At the GGA-PBEsol level, ordered CsHg₀.₅Cd₀.₅F₃ (space group Fm3̄m, cubic) shows a density of 6.24 g/cm³.
At the r²SCAN level, Mn13Co10B6 (space group Fm-3m) shows a density of 7.38 g/cm³, an energy above competing phases of 197 meV/atom, a cohesive energy of 4.48 eV/atom and a states at Fermi level of 0.59 per eV per atom.
At the r2SCAN+rVV10 level, Ti₄V₂O₁₃ (space group C2/c, monoclinic) shows a density of 4.26 g/cm³, an energy above competing phases of 16 meV/atom and a cohesive energy of 6.55 eV/atom.
At the r²SCAN level, AgNiCoO₄ (space group P2₁, monoclinic) shows a density of 5.98 g/cm³ and a cohesive energy of 4.33 eV/atom.
As measured, CaCO3 (R-3c) has a density of 2.71 g/cm³ (trigonal (marble)) and a cohesive energy of 5.916 eV per atom. At the r²SCAN level, calcite (CaCO₃) shows a density of 2.71 g/cm³, an energy above competing phases of -223 meV/atom and a cohesive energy of 6.08 eV/atom.
According to LDA, Co₂AlGe₂ (space group P3m1, trigonal) has a density of 7.58 g/cm³, an energy above competing phases of -5 meV/atom and a states at Fermi level of 0.33 per eV per atom.
According to r²SCAN, Mn₃As (space group I4̄, tetragonal) has a density of 6.55 g/cm³, an energy above competing phases of 50 meV/atom, a cohesive energy of 3.36 eV/atom and a states at Fermi level of 0.54 per eV per atom.
When AgGaTe2 (I-42d) is measured, the density is 6.05 g/cm³ (chalcopyrite, X-ray) and the cohesive energy is 2.81 eV per atom (heat of atomization). At the r2SCAN+rVV10 level, AgGaTe₂ (space group I4̄2d, tetragonal) shows a density of 5.96 g/cm³, an energy above competing phases of -25 meV/atom and a cohesive energy of 3.10 eV/atom.
At the GGA-PBEsol level, Nd₃Th₄N₇ (space group R3, rhombohedral) shows a density of 10.31 g/cm³, an energy above competing phases of 0 meV/atom and a states at Fermi level of 0.33 per eV per atom.
According to r²SCAN, TaIrPtAu (space group I4̄m2, tetragonal) has a density of 20.13 g/cm³, a cohesive energy of 6.52 eV/atom and a states at Fermi level of 0.328 per eV per atom.
According to r²SCAN, Mg2MnPd3Te3 (space group Imm2) has a density of 6.98 g/cm³, an energy above competing phases of 70 meV/atom, a cohesive energy of 3.51 eV/atom and a states at Fermi level of 0.03 per eV per atom.
According to LDA, TiNb₄Al (space group P4/mmm, tetragonal) has a density of 7.43 g/cm³, an energy above competing phases of 78 meV/atom and a states at Fermi level of 0.94 per eV per atom.
At the r²SCAN level, LiPbZrVO₆ (space group R3, rhombohedral) shows a density of 6.22 g/cm³, an energy above competing phases of 188 meV/atom and a cohesive energy of 5.70 eV/atom.
At the r²SCAN level, Cu₂ZnAl (space group P4/mmm, tetragonal) shows a density of 7.22 g/cm³, an energy above competing phases of 10 meV/atom, a cohesive energy of 3.39 eV/atom and a states at Fermi level of 0.19 per eV per atom.
At the r²SCAN level, BeW6O12 (space group P1) shows a density of 8.80 g/cm³, an energy above competing phases of 39 meV/atom and a cohesive energy of 6.61 eV/atom.
According to r2SCAN+rVV10, ordered Mg₀.₅Hg₀.₁₂₅Cd₀.₂₅Zn₀.₁₂₅Sb₂ (space group I222, orthorhombic) has a density of 5.73 g/cm³, an energy above competing phases of 47 meV/atom and a cohesive energy of 2.49 eV/atom.
In experiments on SrCo2Al9 (P6/mmm), the density is 3.49 g/cm³ (single crystal, measured density). According to r²SCAN, SrCo2Al9 (space group I41/amd) has a density of 3.86 g/cm³, an energy above competing phases of 89 meV/atom, a cohesive energy of 3.94 eV/atom and a states at Fermi level of 0.45 per eV per atom.
According to r²SCAN, Sc2Ni20ZnB6 (space group Fm-3m) has a density of 8.02 g/cm³, an energy above competing phases of -6 meV/atom, a cohesive energy of 5.20 eV/atom and a states at Fermi level of 0.40 per eV per atom.
At the r2SCAN+rVV10 level, ordered Hg₀.₅Zn₀.₅BeTe₂ (space group P4̄m2, tetragonal) shows a density of 6.18 g/cm³, an energy above competing phases of 37 meV/atom and a cohesive energy of 2.88 eV/atom.
According to r2SCAN+rVV10, Mg2Sb3(BF4)4F9 (space group P1) has a density of 3.61 g/cm³, an energy above competing phases of 25 meV/atom and a cohesive energy of 4.75 eV/atom.
At the r²SCAN level, RbBa₂Zr₂N₄F (space group I4/mmm, tetragonal) shows a density of 5.24 g/cm³ and a cohesive energy of 5.39 eV/atom.
Experiment gives ZnV2O6 (C2) a density of 4350 kg/m³. According to r²SCAN, brannerite-type ZnV₂O₆ has a density of 4.36 g/cm³, an energy above competing phases of 5 meV/atom and a cohesive energy of 5.43 eV/atom.
According to r²SCAN, ScZr₂B₄C (space group P6₃/mmc, hexagonal) has a density of 5.36 g/cm³, an energy above competing phases of 35 meV/atom, a cohesive energy of 6.93 eV/atom and a states at Fermi level of 0.19 per eV per atom.
Experiment gives KI (Fm-3m) a density of 3.13 g/cm³ (cubic, specific gravity) and a cohesive energy of 124 kcal/mol, or 2.69 eV per atom. At the r2SCAN+rVV10 level, KI (space group Fm-3m) shows a density of 3.21 g/cm³, an energy above competing phases of -277 meV/atom and a cohesive energy of 2.88 eV/atom.